the aqueous cleavage of the Si-O bond of Si(OSiH3)2Cl-OSiH3 (a cluster model of SiO2) by acid hydrolysis with H3O⁺, 3 further explicit waters, etchant at 1 mol/L, associative path / LC-ωPBE-D3(BJ)/SMD//B3LYP-D4 (remark: this method missed its lab check; probably too high, as the hydronium must stay beside the bond) / Gibbs free energy of the reactant complex relative to the separated reactants at 25 °C: 44.2 kJ/mol / activation free energy from the separated reactants to the first transition state (Si–O bond formation) at 25 °C: 81.7 kJ/mol / ΔGIM relative to the sum of the isolated reactants (adduct intermediate, T = 25 °C): 76.5 kJ/mol / ΔG(TS2, Si–O cleavage + 2 H transfers) vs. separated reactants at 25 °C: 115.3 kJ/mol / Gibbs free energy of the product complex relative to the separated reactants at 25 °C: 59.5 kJ/mol
the aqueous cleavage of the Si-N bond of Si(NHSiH3)3-NH2 (a cluster model of silicon nitride) by water, 3 further explicit waters, in pure water, associative path / r2SCAN-D4/SMD//B3LYP-D4 (remark: this method missed its lab check) / Gibbs free energy of the reactant complex relative to the separated reactants at 25 °C: 13.1 kJ/mol / activation free energy from the separated reactants to the first transition state (Si–O bond formation) at 25 °C: 76.0 kJ/mol / ΔGIM relative to the sum of the isolated reactants (adduct intermediate, T = 25 °C): -1.9 kJ/mol / Gibbs free energy of the product complex relative to the separated reactants at 25 °C: -47.9 kJ/mol